Computed values

r2SCAN+rVV10 gives the reaction Et2S → C2H5S* + C2H5* (Et2S = diethyl sulfide) on bare Mo(110) slab (A = 1.12 nm² per cell) (remark: not checked against measurements) a final-state energy with products adsorbed, relative to reactants at infinite separation of -3.67 eV. optB88-vdW//rev-vdW-DF2 predicts that the reaction RuOF4* → RuOF3* + F* on Ru(0001) (remark: this method puts whole depositions too far uphill) has a surface reaction energy ΔE, each adsorbate in its own cell of -0.43 eV. HSE06-D3(BJ)//r2SCAN+rVV10 gives the reaction EtSH → SEt* + H* (by S-H scission, opening one of the surface's Si-O bonds; EtSH = ethanethiol) on methyl-terminated amorphous SiO₂ with residual OH (2.8 Si-CH₃ and 1.4 OH per nm²), a model of SiOCH (A = 1.45 nm² per cell) (remark: not checked against measurements; one patch of a glass that a learned potential made; the slab may have a lower form) a final-state energy with products adsorbed, relative to reactants at infinite separation of -0.45 eV. rev-vdW-DF2//r2SCAN+rVV10 predicts that the reaction HfCl4 → HfCl3* + Cl* at a full inhibitor layer of (dimethylamino)trimethylsilane (bound by SiMe3(NMe2) + H* → SiC3H9* + C2H7N; 2.8 per nm²), less one molecule per cell, on native copper oxide modeled as Cu₂O(100) with 5.6 bridging OH nm⁻² (A = 1.43 nm² per cell) (remark: not checked against measurements) has a final-state energy with products adsorbed, relative to reactants at infinite separation of -1.47 eV.